DFT results

With hybrid DFT (HSE06), we obtain for Sc$_{4}$Au$_{3}$Zn [#123] (remark: doubtful: it includes the strain energy of another functional's geometry) a heat of formation of -0.74 eV atom⁻¹.
Calculations on Ni7PdAl4 [Pm] with DFT (r2SCAN) yield an average DOS within approximately ±0.4 eV of the Fermi level of 0.574 states/eV per atom.